Calculated properties

DFT (r2SCAN) predicts that the (110) surface of Al2SiTe (space group I-42d) (14.7 Å film) has an ionization potential (IP) of 5.14 eV.

hybrid DFT (HSE06) predicts that SnPtO4(100) surface (space group #65) (9.8 Å thick) has an ionization potential (IP) of 7.98 eV.